compound; case; theory; remark; lower limit of log10 of the uptake rate on Mo(110) over that on AlN (250 °C); lower limit of log10 of the uptake rate on Mo(110) over that on AlN (400 °C); lower limit of log10 of the uptake rate on Mo(110) over that on AlN (550 °C); upper limit of log10 of the uptake rate on Mo(110) over that on AlN (250 °C); upper limit of log10 of the uptake rate on Mo(110) over that on AlN (400 °C); upper limit of log10 of the uptake rate on Mo(110) over that on AlN (550 °C)
bare Mo(110) versus AlN(0001), with NH2 on three in four of the top Al atoms and NH3 on the rest; "initial uptake of MoO2Cl2 after the inhibitor aniline (100 Pa; a full layer wherever it stays), precursor at 10 Pa"; transition-state theory on rev-vdW-DF2//r2SCAN+rVV10 (no better than guessing on published processes); "this method missed its lab check on sticking probabilities; first steps on ideal surfaces, not a film's selectivity; the limits are for a further step that takes 1 s or no time; this approach missed its lab check on selectivity; uptake on AlN is rough; uptake on Mo(110) may be too high"; -8.1; -6.1; -4.9; 5.1; 4.1; 3.5